Relaxed structures from a DFT study of interstitial B at the 30° Shockley partial in Ge (Fd-3m)

They can include metastable forms and reference structures, such as a clean host or a free molecule. Learned potentials proposed many of the starting structures, and made any amorphous part.

The defect in the perfect supercell (BGe576, net moment 1 μB), relaxed in r2SCAN:
577
Lattice="20.8635 -19.6703 0 20.8635 19.6703 0 0 0 16.0607" pbc="T T T"
Ge 20.863 -17.213 0.001
Ge 23.182 -16.39 0
Ge 16.232 -13.934 0
Ge 23.184 -13.932 -0.001
Ge 18.548 -13.114 0
Ge 11.592 -10.657 0
Ge 18.547 -10.656 -0.002
Ge 13.909 -9.837 0
Ge 13.909 -7.378 -0.001
Ge 9.274 -6.556 0.001
Ge 9.271 -4.098 0.001
Ge 37.123 -4.099 0.022
Ge 4.636 -3.276 0.003
Ge 11.588 -3.278 -0.002
Ge 32.702 -3.334 0.036
Ge 4.636 -0.818 0.002
Ge 11.589 -0.819 -0.001
Ge 39.409 -0.826 0.006
Ge -0.002 0 0.004
Ge 6.954 0.002 0.001
Ge 34.796 0.013 0.002
Ge 6.955 2.461 0
Ge 13.908 2.459 -0.001
Ge 34.783 2.467 0.001
Ge 9.272 3.282 -0.001
Ge 16.226 3.278 0
Ge 37.098 3.279 0.002
Ge 16.229 5.736 0.005
Ge 23.182 5.738 0
Ge 11.593 6.559 0.002
Ge 18.547 6.555 0.004
Ge 32.455 6.554 -0.001
Ge 18.551 9.013 0.011
Ge 25.501 9.017 0.002
Ge 13.925 9.792 0.03
Ge 20.868 9.836 0.007
Ge 27.819 9.836 0
Ge 20.871 12.294 0.012
Ge 27.82 12.294 0.002
Ge 16.279 13.114 0.048
Ge 23.187 13.116 0.007
Ge 23.182 15.574 0.007
Ge 18.567 16.389 0.024
Ge 13.991 12.237 0.122
Ge 29.011 -3.271 1.948
Ge 19.706 -16.393 2.01
Ge 19.707 -13.934 2.008
Ge 26.661 -13.931 2.006
Ge 15.069 -13.117 2.007
Ge 22.025 -13.112 2.006
Ge 15.068 -10.658 2.007
Ge 22.027 -10.654 2.004
Ge 28.982 -10.652 2.004
Ge 10.432 -9.836 2.007
Ge 17.386 -9.837 2.006
Ge 24.346 -9.832 2.002
Ge 10.432 -7.377 2.008
Ge 17.385 -7.379 2.004
Ge 24.349 -7.373 1.998
Ge 31.297 -7.379 2.004
Ge 12.749 -6.557 2.006
Ge 19.703 -6.558 2.002
Ge 26.669 -6.551 1.994
Ge 5.796 -4.096 2.011
Ge 12.745 -4.099 2.006
Ge 19.699 -4.099 2
Ge 26.682 -4.093 1.977
Ge 8.113 -3.277 2.009
Ge 15.061 -3.278 2.002
Ge 22.016 -3.278 1.994
Ge 35.987 -3.288 2.044
Ge 1.159 -0.82 2.012
Ge 8.113 -0.818 2.008
Ge 15.064 -0.82 2.005
Ge 22.019 -0.82 1.999
Ge 28.98 -0.82 1.992
Ge 35.939 -0.827 2.016
Ge 3.477 0.001 2.01
Ge 10.43 0.002 2.007
Ge 17.382 0 2.003
Ge 24.337 0.002 1.994
Ge 31.31 -0.035 1.975
Ge 38.255 -0.004 2.015
Ge 31.304 2.435 1.987
Ge 3.477 2.46 2.008
Ge 10.431 2.46 2.007
Ge 17.384 2.459 2.007
Ge 24.338 2.46 2
Ge 38.253 2.455 2.011
Ge 5.795 3.281 2.007
Ge 12.749 3.278 2.008
Ge 19.702 3.279 2.005
Ge 26.656 3.281 1.997
Ge 33.615 3.275 2.006
Ge 12.752 5.736 2.01
Ge 19.705 5.736 2.011
Ge 26.658 5.739 2.003
Ge 33.614 5.733 2.007
Ge 15.076 6.54 2.023
Ge 8.115 6.559 2.006
Ge 22.022 6.558 2.007
Ge 28.977 6.556 2.002
Ge 15.084 8.993 2.038
Ge 22.026 9.016 2.014
Ge 28.978 9.015 2.007
Ge 10.439 9.833 2.007
Ge 17.398 9.825 2.026
Ge 24.342 9.839 2.01
Ge 17.421 12.282 2.045
Ge 24.344 12.296 2.014
Ge 19.729 13.111 2.031
Ge 26.661 13.116 2.01
Ge 19.721 15.569 2.03
Ge 22.033 16.392 2.021
Ge 33.627 -6.59 2.069
Ge 33.689 -4.14 2.113
Ge 20.866 -17.211 4.018
Ge 23.183 -16.391 4.017
Ge 16.228 -13.935 4.015
Ge 23.183 -13.932 4.015
Ge 18.546 -13.115 4.015
Ge 25.501 -13.111 4.013
Ge 11.591 -10.656 4.014
Ge 18.547 -10.656 4.013
Ge 25.502 -10.653 4.011
Ge 13.909 -9.837 4.014
Ge 20.865 -9.835 4.011
Ge 27.821 -9.832 4.011
Ge 13.908 -7.378 4.014
Ge 20.864 -7.377 4.008
Ge 27.821 -7.374 4.005
Ge 9.274 -6.556 4.016
Ge 16.225 -6.558 4.011
Ge 23.183 -6.555 4.003
Ge 30.139 -6.553 4.007
Ge 9.27 -4.097 4.017
Ge 16.217 -4.1 4.008
Ge 23.181 -4.097 3.996
Ge 30.13 -4.094 3.977
Ge 4.641 -3.277 4.022
Ge 11.588 -3.278 4.015
Ge 18.531 -3.278 4.003
Ge 25.503 -3.277 3.982
Ge 32.447 -3.274 4.032
Ge 4.636 -0.819 4.019
Ge 11.589 -0.819 4.015
Ge 18.539 -0.819 4.01
Ge 25.499 -0.818 3.998
Ge 32.459 -0.819 4.005
Ge 39.414 -0.821 4.025
Ge 0.004 0 4.022
Ge 6.954 0.002 4.017
Ge 13.907 -0.001 4.014
Ge 20.857 0.002 4.005
Ge 27.817 0.008 3.994
Ge 34.778 -0.003 4.019
Ge 6.954 2.46 4.015
Ge 13.908 2.458 4.016
Ge 20.86 2.46 4.011
Ge 27.816 2.464 4.003
Ge 34.774 2.456 4.015
Ge 9.272 3.28 4.015
Ge 16.228 3.272 4.02
Ge 23.176 3.282 4.006
Ge 30.14 3.268 3.994
Ge 37.092 3.277 4.017
Ge 9.273 5.738 4.015
Ge 16.233 5.727 4.029
Ge 23.18 5.74 4.013
Ge 30.139 5.73 4.004
Ge 11.592 6.555 4.018
Ge 18.549 6.551 4.023
Ge 25.497 6.563 4.009
Ge 32.455 6.555 4.013
Ge 11.594 9.013 4.019
Ge 18.554 9.008 4.032
Ge 25.5 9.02 4.016
Ge 13.918 9.818 4.04
Ge 20.87 9.833 4.026
Ge 27.818 9.839 4.013
Ge 20.88 12.291 4.036
Ge 27.82 12.297 4.016
Ge 16.241 13.108 4.039
Ge 23.193 13.115 4.027
Ge 23.189 15.573 4.028
Ge 18.567 16.391 4.04
Ge 37.12 -4.104 4.057
Ge 13.926 12.272 4.068
Ge 19.704 -16.393 6.025
Ge 19.705 -13.935 6.023
Ge 26.66 -13.932 6.022
Ge 15.068 -13.116 6.023
Ge 22.023 -13.114 6.022
Ge 15.068 -10.657 6.022
Ge 22.023 -10.656 6.02
Ge 28.978 -10.653 6.02
Ge 10.433 -9.835 6.022
Ge 17.386 -9.837 6.021
Ge 24.341 -9.835 6.018
Ge 10.433 -7.377 6.024
Ge 17.384 -7.379 6.019
Ge 24.338 -7.376 6.013
Ge 31.297 -7.375 6.017
Ge 12.75 -6.557 6.022
Ge 19.701 -6.558 6.015
Ge 26.655 -6.555 6.009
Ge 5.795 -4.097 6.032
Ge 12.748 -4.099 6.022
Ge 19.686 -4.1 6.006
Ge 26.646 -4.096 5.995
Ge 33.616 -4.103 6.018
Ge 8.113 -3.277 6.027
Ge 15.065 -3.279 6.02
Ge 21.997 -3.277 5.992
Ge 28.964 -3.274 5.975
Ge 35.934 -3.28 6.046
Ge 1.161 -0.82 6.03
Ge 8.113 -0.819 6.025
Ge 15.066 -0.821 6.021
Ge 22.014 -0.819 6.009
Ge 28.97 -0.815 6.001
Ge 35.933 -0.822 6.03
Ge 3.478 0.001 6.027
Ge 10.43 0.001 6.023
Ge 17.383 -0.001 6.022
Ge 24.331 0.005 6.001
Ge 31.289 0.005 6.005
Ge 38.251 -0.002 6.03
Ge 3.478 2.459 6.025
Ge 10.431 2.459 6.023
Ge 17.386 2.457 6.028
Ge 24.335 2.463 6.01
Ge 31.292 2.463 6.011
Ge 38.25 2.456 6.026
Ge 5.796 3.28 6.023
Ge 12.749 3.278 6.024
Ge 19.704 3.276 6.022
Ge 26.65 3.292 6.004
Ge 33.612 3.277 6.021
Ge 12.751 5.736 6.026
Ge 19.707 5.734 6.029
Ge 26.656 5.747 6.014
Ge 33.614 5.735 6.021
Ge 8.114 6.559 6.022
Ge 15.071 6.551 6.035
Ge 22.024 6.557 6.025
Ge 28.975 6.562 6.009
Ge 15.075 9.008 6.047
Ge 22.027 9.014 6.032
Ge 28.978 9.019 6.017
Ge 10.433 9.836 6.024
Ge 17.392 9.831 6.038
Ge 24.344 9.837 6.027
Ge 17.394 12.289 6.046
Ge 24.35 12.295 6.032
Ge 19.712 13.112 6.039
Ge 26.666 13.114 6.028
Ge 19.717 15.57 6.047
Ge 22.031 16.392 6.037
Ge 33.616 -6.561 6.057
Ge 20.863 -17.213 8.033
Ge 23.181 -16.392 8.032
Ge 16.226 -13.937 8.031
Ge 23.181 -13.934 8.03
Ge 18.544 -13.116 8.03
Ge 25.499 -13.113 8.029
Ge 11.592 -10.656 8.03
Ge 18.544 -10.658 8.029
Ge 25.499 -10.654 8.027
Ge 13.91 -9.837 8.03
Ge 20.861 -9.838 8.027
Ge 27.817 -9.834 8.027
Ge 13.91 -7.378 8.03
Ge 20.858 -7.38 8.024
Ge 27.813 -7.375 8.019
Ge 9.276 -6.557 8.032
Ge 16.227 -6.558 8.028
Ge 23.174 -6.558 8.019
Ge 30.13 -6.553 8.015
Ge 9.273 -4.098 8.033
Ge 16.224 -4.1 8.027
Ge 23.137 -4.099 7.997
Ge 30.116 -4.095 7.975
Ge 4.634 -3.277 8.04
Ge 11.59 -3.278 8.03
Ge 18.541 -3.28 8.023
Ge 25.436 -3.271 7.973
Ge 32.436 -3.271 7.992
Ge 4.636 -0.819 8.036
Ge 11.59 -0.819 8.031
Ge 18.543 -0.822 8.027
Ge 25.482 -0.813 8.008
Ge 32.448 -0.813 8.012
Ge 39.407 -0.822 8.04
Ge -0.001 -0.001 8.037
Ge 6.954 0.001 8.033
Ge 13.908 0 8.029
Ge 20.86 -0.001 8.022
Ge 27.795 0.024 7.994
Ge 34.769 -0.001 8.033
Ge 6.954 2.46 8.031
Ge 13.909 2.458 8.031
Ge 20.863 2.457 8.028
Ge 27.806 2.478 8.008
Ge 34.77 2.457 8.03
Ge 9.272 3.28 8.031
Ge 16.226 3.281 8.036
Ge 23.18 3.279 8.024
Ge 30.123 3.3 8.005
Ge 37.089 3.275 8.033
Ge 9.273 5.739 8.03
Ge 16.227 5.742 8.046
Ge 23.183 5.737 8.03
Ge 30.131 5.752 8.018
Ge 11.592 6.558 8.032
Ge 18.548 6.555 8.037
Ge 25.5 6.56 8.027
Ge 32.455 6.556 8.029
Ge 11.592 9.017 8.034
Ge 18.55 9.012 8.044
Ge 25.503 9.017 8.033
Ge 13.91 9.836 8.049
Ge 20.867 9.835 8.04
Ge 27.822 9.833 8.03
Ge 20.873 12.294 8.043
Ge 27.823 12.292 8.034
Ge 23.189 13.115 8.039
Ge 23.178 15.573 8.049
Ge 18.544 16.39 8.049
Ge 37.09 -4.1 8.058
Ge 13.912 12.294 8.07
Ge 16.232 13.113 8.051
Ge 28.832 -3.238 9.88
Ge 19.701 -16.396 10.04
Ge 19.703 -13.937 10.039
Ge 26.659 -13.932 10.037
Ge 15.067 -13.118 10.039
Ge 22.021 -13.116 10.038
Ge 15.068 -10.659 10.038
Ge 22.02 -10.658 10.035
Ge 28.978 -10.652 10.036
Ge 10.433 -9.836 10.038
Ge 17.386 -9.838 10.037
Ge 24.338 -9.837 10.034
Ge 10.434 -7.377 10.039
Ge 17.385 -7.379 10.036
Ge 24.333 -7.379 10.029
Ge 31.286 -7.375 10.025
Ge 12.751 -6.557 10.038
Ge 19.703 -6.559 10.034
Ge 26.648 -6.555 10.022
Ge 5.798 -4.098 10.043
Ge 12.749 -4.099 10.037
Ge 19.697 -4.1 10.032
Ge 26.561 -4.098 9.973
Ge 33.613 -4.098 9.97
Ge 8.115 -3.277 10.04
Ge 15.066 -3.279 10.036
Ge 22.013 -3.279 10.026
Ge 1.155 -0.821 10.046
Ge 8.114 -0.818 10.04
Ge 15.067 -0.821 10.037
Ge 22.017 -0.821 10.03
Ge 28.945 -0.79 9.995
Ge 35.925 -0.824 10.043
Ge 3.474 -0.001 10.043
Ge 10.431 0.003 10.038
Ge 17.385 -0.001 10.035
Ge 24.333 0.002 10.024
Ge 31.263 0.041 9.99
Ge 38.245 -0.005 10.046
Ge 3.475 2.458 10.04
Ge 10.432 2.462 10.039
Ge 17.387 2.457 10.039
Ge 24.338 2.46 10.031
Ge 31.277 2.489 10.01
Ge 38.247 2.454 10.041
Ge 5.794 3.28 10.039
Ge 12.751 3.28 10.038
Ge 19.704 3.277 10.037
Ge 26.655 3.284 10.027
Ge 33.608 3.273 10.037
Ge 12.753 5.739 10.039
Ge 19.707 5.736 10.042
Ge 26.658 5.741 10.034
Ge 33.613 5.733 10.038
Ge 8.114 6.559 10.037
Ge 22.024 6.556 10.039
Ge 28.978 6.556 10.036
Ge 22.027 9.015 10.045
Ge 28.979 9.014 10.039
Ge 10.433 9.837 10.041
Ge 24.344 9.836 10.042
Ge 17.404 12.292 10.048
Ge 24.345 12.294 10.046
Ge 19.715 13.115 10.049
Ge 26.662 13.114 10.042
Ge 33.604 -6.552 10.075
Ge 35.929 -3.281 10.069
Ge 15.066 6.571 10.053
Ge 15.064 9.037 10.067
Ge 17.39 9.836 10.05
Ge 19.68 15.572 10.07
Ge 22.006 16.391 10.056
Ge 32.273 -3.147 11.754
Ge 29.963 -4.047 11.852
Ge 20.859 -17.217 12.049
Ge 23.178 -16.394 12.047
Ge 16.226 -13.94 12.047
Ge 23.181 -13.935 12.046
Ge 18.543 -13.118 12.046
Ge 25.499 -13.113 12.045
Ge 11.592 -10.657 12.046
Ge 18.545 -10.659 12.045
Ge 25.5 -10.655 12.043
Ge 13.909 -9.837 12.045
Ge 20.862 -9.838 12.044
Ge 27.818 -9.833 12.043
Ge 13.909 -7.378 12.045
Ge 20.862 -7.379 12.042
Ge 27.814 -7.375 12.034
Ge 9.275 -6.557 12.047
Ge 16.227 -6.558 12.043
Ge 23.18 -6.558 12.04
Ge 30.127 -6.529 12.015
Ge 9.273 -4.098 12.047
Ge 16.224 -4.1 12.043
Ge 23.171 -4.099 12.035
Ge 4.636 -3.277 12.049
Ge 11.59 -3.278 12.045
Ge 18.541 -3.28 12.041
Ge 25.486 -3.276 12.026
Ge 4.637 -0.818 12.049
Ge 11.59 -0.819 12.045
Ge 18.543 -0.821 12.043
Ge 25.492 -0.818 12.031
Ge 32.425 -0.74 11.995
Ge 6.954 0.003 12.047
Ge 13.908 0.001 12.044
Ge 20.86 -0.001 12.039
Ge 27.808 0.009 12.024
Ge 34.77 2.447 12.048
Ge 6.956 2.462 12.046
Ge 13.909 2.459 12.046
Ge 20.863 2.458 12.043
Ge 27.814 2.465 12.034
Ge 9.273 3.284 12.046
Ge 16.227 3.278 12.046
Ge 23.18 3.279 12.04
Ge 30.136 3.273 12.042
Ge 37.087 3.27 12.049
Ge 9.276 5.744 12.045
Ge 23.183 5.737 12.046
Ge 30.137 5.733 12.046
Ge 11.596 6.561 12.045
Ge 25.5 6.558 12.044
Ge 32.454 6.555 12.045
Ge 25.502 9.016 12.048
Ge 27.82 9.835 12.047
Ge 27.821 12.294 12.049
Ge 37.027 -4.103 12.118
Ge 39.399 -0.828 12.056
Ge 34.773 -0.015 12.057
Ge 16.229 5.737 12.051
Ge 18.547 6.557 12.05
Ge 11.595 9.02 12.051
Ge 18.55 9.015 12.056
Ge 20.867 9.835 12.053
Ge 13.901 9.872 12.079
Ge 13.933 12.346 12.1
Ge 20.868 12.294 12.058
Ge 16.255 13.118 12.053
Ge 23.185 13.115 12.053
Ge 23.182 15.573 12.054
Ge 18.499 16.387 12.081
Ge 20.856 19.666 12.053
Ge 32.05 -4.485 13.79
Ge 29 -10.633 14.049
Ge 24.34 -9.836 14.05
Ge 31.322 -9.792 14.046
Ge 24.343 -7.377 14.047
Ge 31.388 -7.289 14.04
Ge 19.703 -6.558 14.049
Ge 26.662 -6.555 14.046
Ge 19.699 -4.1 14.048
Ge 26.651 -4.096 14.036
Ge 22.016 -3.279 14.044
Ge 28.97 -3.269 14
Ge 22.02 -0.82 14.046
Ge 28.964 -0.815 14.032
Ge 17.384 0 14.05
Ge 24.337 0.001 14.043
Ge 24.339 2.459 14.047
Ge 26.657 3.28 14.045
Ge 19.69 -16.41 14.055
Ge 19.698 -13.946 14.053
Ge 26.666 -13.925 14.051
Ge 15.068 -13.117 14.054
Ge 22.018 -13.12 14.053
Ge 15.068 -10.658 14.053
Ge 22.021 -10.66 14.051
Ge 10.433 -9.836 14.053
Ge 17.386 -9.837 14.052
Ge 10.433 -7.378 14.054
Ge 17.386 -7.379 14.051
Ge 12.75 -6.558 14.053
Ge 5.795 -4.097 14.056
Ge 12.748 -4.099 14.053
Ge 8.113 -3.277 14.054
Ge 15.065 -3.279 14.05
Ge 35.891 -0.904 14.069
Ge 1.159 -0.819 14.058
Ge 8.113 -0.818 14.054
Ge 15.066 -0.82 14.051
Ge 3.477 0.002 14.056
Ge 10.431 0.002 14.052
Ge 31.293 -0.021 14.051
Ge 38.213 -0.045 14.06
Ge 31.299 2.444 14.053
Ge 38.232 2.426 14.056
Ge 3.479 2.462 14.054
Ge 10.431 2.461 14.053
Ge 17.386 2.458 14.053
Ge 5.798 3.285 14.053
Ge 12.749 3.28 14.053
Ge 19.703 3.278 14.051
Ge 33.614 3.273 14.054
Ge 12.751 5.739 14.054
Ge 19.706 5.736 14.056
Ge 26.659 5.738 14.05
Ge 33.613 5.733 14.052
Ge 8.122 6.574 14.051
Ge 15.069 6.557 14.058
Ge 22.023 6.557 14.054
Ge 28.977 6.556 14.051
Ge 15.076 9.015 14.065
Ge 22.025 9.015 14.059
Ge 28.978 9.014 14.054
Ge 17.394 9.835 14.066
Ge 24.343 9.837 14.056
Ge 17.394 12.292 14.073
Ge 24.345 12.295 14.059
Ge 19.71 13.114 14.067
Ge 26.662 13.115 14.056
Ge 19.704 15.572 14.067
Ge 22.022 16.393 14.059
Ge 33.806 -6.462 14.207
Ge 35.777 -3.392 14.151
B 33.965 -4.302 14.569
Ge 30.163 -6.542 16.044
Ge 23.178 -4.098 16.05
Ge 30.25 -4.078 15.99
Ge 25.495 -3.277 16.046
Ge 32.511 -0.859 16.035
Ge 25.498 -0.819 16.048
Ge 27.817 0.001 16.048
Ge 25.503 -13.109 16.058
Ge 25.508 -10.649 16.056
Ge 20.865 -9.835 16.058
Ge 27.829 -9.827 16.054
Ge 20.865 -7.377 16.056
Ge 27.839 -7.367 16.051
Ge 16.226 -6.558 16.058
Ge 23.183 -6.556 16.053
Ge 16.223 -4.099 16.058
Ge 18.54 -3.279 16.055
Ge 18.542 -0.82 16.057
Ge 13.906 0.001 16.059
Ge 20.86 0 16.054
Ge 20.862 2.459 16.058
Ge 27.816 2.459 16.051
Ge 23.18 3.279 16.055
Ge 30.136 3.274 16.053
Ge 9.275 5.741 16.059
Ge 30.137 5.733 16.057
Ge 25.499 6.559 16.058
Ge 11.593 9.017 16.056
